First-principles data

Formula  System  Functional  Largest substrate-atom displacement u_max at the instant the emitted SiH₂ gets clear [Å]
H-terminated Si(100)-(2×1) (one H per dimer atom) after addition of 0.8 HCl per nm²  recoil ejection of SiH2 from the surface, kick along the outward normal to the group SiH2 as a whole, which has 2 Si-Si bonds to the surface and whose Si lies 1.78 Å below the highest atom, 1.18 nm² cell at 0 K, one trajectory after a recoil of 6.438 eV  r2SCAN molecular dynamics  0.68